Ca$_2$AuGe (space group No. 11) by r2SCAN => average Bader charge of Ca 1.39 e, average Bader charge of Au -1.47 e, average Bader charge of Ge -1.31 e
Au$_2$SiTe$_4$ (space group No. 121) by r2SCAN+rVV10 => interband contribution to ε$_2$ at 3 eV 9.2, interband contribution to ε$_2$ at 5 eV 7.2
MgNb$_4$Se$_8$ (space group No. 12) by HSE06 => calculated bandgap 0.28 eV
K$_3$Nd$_3$P$_4$S$_{16}$ (space group No. 15) by r2SCAN+rVV10 shifted to the HSE06 gap (remark: 4f levels left out) => direct absorption edge (α = 1 μm⁻¹) 3.54 eV, calculated energy difference ΔE (absorption onset minus band gap) 0.11 eV, direct absorption edge (α = 10 μm⁻¹) 4.26 eV, α at 589 nm (direct transitions only) 0.00 per μm, η$_{max}$ of an ideal 0.5 μm thick solar cell (direct transitions only) 1.1 %
Ti5Si2Bi (space group I4/mcm) by r2SCAN => interband contribution to ε$_2$ at 3 eV 12, interband contribution to ε$_2$ at 5 eV 9.4
LaCuSiN (space group No. 129) by r2SCAN => CIE L* 65, CIELAB a* 8, CIE b* 7, colour coordinate C* (CIELAB) 11
CaNiRuAs$_2$ (space group No. 119) by r2SCAN => total magnetic moment per atom 0.08 Bohr magnetons per atom
Sc$_6$MgIn (space group No. 123) by r2SCAN => unscreened free-electron (Drude) plasma energy 2.67 eV, minimum unscreened ħω_p over polarizations 2.36 eV, lowest plasmon energy ħω_pl 12.63 eV, localised surface plasmon Q factor (−ε$_1$/ε$_2$) for 633 nm light 0.43, opaque-surface solar absorptance α$_{sol}$ 43 %, luminous transmittance of a 10 nm thick film 42 %
TiW$_8$ (space group No. 139) by r2SCAN => bulk modulus 293 GPa
Na$_3$Er$_2$SbTe$_6$ (space group No. 12) by HSE06 (remark: 4f levels left out) => calculated smallest direct band-gap energy E$_g$,dir 2.42 eV, calculated electronic band gap E$_g$ with SOC included 2.19 eV, calculated minimum direct band gap with spin-orbit coupling 2.25 eV
ordered CaMg$_{0.5}$Zn$_{0.5}$ (space group No. 123) by r2SCAN => average QTAIM atomic volume of Ca 17.0 Å³, average QTAIM atomic volume of Mg 36.5 Å³, average QTAIM atomic volume of Zn 40.4 Å³
Cu$_5$ZnO$_8$ (space group No. 216) by r2SCAN => Pugh ratio (K/G) 2.77, longitudinal speed of sound 6.77 km s⁻¹, sound velocity v$_T$ (shear mode) 3.34 km s⁻¹, mean sound velocity v$_m$ 3.75 km s⁻¹, Debye temperature (Θ$_D$) 518 K, amorphous limit of the lattice thermal conductivity 1.6 W/mK